Simulation summary

An O atom (bonded to 4 Zn; 2.82 Å from the defect) at an O vacancy with one H 2.9 Å away (charge -1; as H on metal; the missing O was bonded to 4 Zn; the metals nearest to the vacant site are Zn at 1.1 Å, Zn at 1.6 Å, Zn at 2.2 Å, Zn at 3.2 Å and Zn at 3.3 Å) in amorphous In-Ga-Zn oxide (In:Ga:Zn = 1:1:4) was studied in HSE06 on r²SCAN geometries (remark: such values missed their lab check; a learned potential made the glass; metals trap two of the electrons, and in HSE06 such forms are almost never as stable as charge +1; includes a lasting rearrangement of the glass; the sign means little, as η is near 1), where its quadrupole coupling C_Q of ¹⁷O equals 0.89 MHz.
a shorted capacitor of polar (Pca21) Hf0.5Zr0.5O2 (001) between Mo(110) electrodes (8 cation planes thick, ordered alloy, bcc Mo strained to fit the film, abrupt single-domain model, polarization counted from cubic fluorite, with Al in place of the metal of the electrode's first plane at its top interface, polarized away from the top interface, at the interface that the polarization points toward) was studied in r²SCAN+rVV10 (remark: not checked against measurements; an electrode reconstructed; the film reconstructed here), where its areal density of contacts from the film's Zr to the electrode's Mo equals 13.9 per nm², its shortest length of contacts from the film's Zr to the electrode's Mo equals 2.79 Å and its mean length of contacts from the film's Zr to the electrode's Mo equals 3.18 Å.
An O atom (bonded to 3 Ga; 2.62 Å from the defect) at an O vacancy holding two H (charge 0; as two H on metals; the missing O was bonded to 3 Ga; nearest metals Ga at 1.8 Å, Ga at 1.9 Å, Ga at 2.0 Å, Ga at 2.8 Å and Ga at 3.2 Å) in a-Ga2O3 was studied in HSE06 on r²SCAN geometries (remark: such values missed their lab check; a learned potential made the glass), where its quadrupole coupling C_Q of ¹⁷O equals 5.38 MHz.
InAs (space group F-43m) (in compression along [110], other stresses relaxed) was studied in GGA-PBEsol, where its true compressive stress (at 0.8% compressive strain) equals 0.59 GPa, its true compressive stress (at 2% compressive strain) equals 1.49 GPa, its true compressive stress (at 4% compressive strain) equals 3.14 GPa, its true compressive stress (at 6% compressive strain) equals 4.87 GPa, its true compressive stress (at 8% compressive strain) equals 6.69 GPa and its true compressive stress (at 10% compressive strain) equals 8.53 GPa.
An N atom (in C6H14N; bonded to 2 C, and to Al of the surface) of the adsorbed product of the step SiH3(NiPr2) → SiH3* + NiPr2* on clean Al(111) surface (adsorption density 0.91 nm⁻²) was studied in r²SCAN ΔSCF on r²SCAN+rVV10 geometries (remark: its lab check passed, but had no case like this; the product may have lower forms), where its core-level N 1s binding energy (from the Fermi level, calibrated to one measured line) equals 397.02 eV.
Within GGA-PBEsol, the band of the Ge-B stretch of BH2 bonded to two Ge (mixed with the skeletal bend at GeH bonded to B and two Ge; the higher in wavenumber of 2 such; one mode per cell) at the reacting site after the step BH3(g) → BH2* + H* (at the two atoms of one dimer (bare Ge and bare Ge)) on clean Ge(001)-2×1 (2.6 nm² cell) (remark: not checked against measurements; other bonds also changed, which the equation doesn't show; the product may have lower forms; rough, from few k-points) is found to have an infrared intensity (per cell, summed over both in-plane directions) of 73 km/mol.
Within HSE06 on r²SCAN geometries, an O atom (neighbours In at 2.13 Å (which has 5 O), In at 2.20 Å (4 O), In at 2.23 Å (6 O), In at 2.36 Å (6 O); 3.44 Å from the defect) at an O vacancy holding one H (charge 0; as H on metal; the missing O was bonded to 4 In; nearest metals In at 1.9 Å, In at 2.0 Å, In at 2.5 Å, In at 2.9 Å and In at 4.1 Å) in amorphous In-Ga-Zn-O (In:Ga:Zn = 10:1:1) (remark: not checked against measurements; a learned potential made the glass; it may ionize in a larger cell; this form is never the stable one in HSE06) is found to have an isotropic ¹⁷O hyperfine coupling of -54.2 MHz, a principal ¹⁷O hyperfine value (smallest in size) of -45.2 MHz, a principal ¹⁷O hyperfine value (middle in size) of -45.5 MHz and a principal ¹⁷O hyperfine value (largest in size) of -71.8 MHz.
An O atom (bonded to 3 Ga at 1.84 to 2.01 Å) (the higher in coupling of 2 such) in amorphous Ga-Zn oxide (Ga:Zn = 5:1) (defect-free, quenched sample 8) was studied in r²SCAN with semicore states (remark: such values missed their lab check; a learned potential made the glass), where its quadrupole coupling C_Q of ¹⁷O equals 4.75 MHz.